Calculated properties

According to rev-vdW-DF2, the band of the symmetric C-H stretch of CH3 bonded to N (2 modes per cell) at the reacting site after the step O-H* + SiMe2(NMe2)2 → O-SiMe2(NMe2)* + HNMe2 on α-cristobalite SiO2(101) surface with 4.9 single silanol groups per nm² (1.6 nm² surface cell) (remark: the product may have lower forms) has an avg. bond length (stretching bonds) of 1.107 Å.
At the DFT (PBEsol) level, the band of the Ge-B stretch of BH2 bonded to two Ge (mixed with the skeletal bend at GeH bonded to B, Ge and two Si; the higher in wavenumber of 2 such; one mode per cell) at the reacting site after the step BH3(g) → BH2* + H* (at the two atoms of one dimer (bare Ge and bare Ge)) on pristine Si(001)(2×1) (2.4 nm² surface cell) (remark: the product may have lower forms) shows an avg. bond length (stretching bonds) of 1.978 Å.
At the rev-vdW-DF2 level, the band of the N-H stretch of NH bonded to two Si (2 modes per cell) on amorphous Si3N4 with 4.3 NH2 and 4.3 NH per nm² (1.2 nm² cell) (remark: one small patch, and a learned potential made the glass) shows an avg. bond length (stretching bonds) of 1.020 Å.